BaZn2Si2O7 [Cmcm]; r2SCAN; c-axis hole effective mass 1.5 m₀; hole effective mass along b 5.8 m₀; effective hole mass parallel to a 6.2 m₀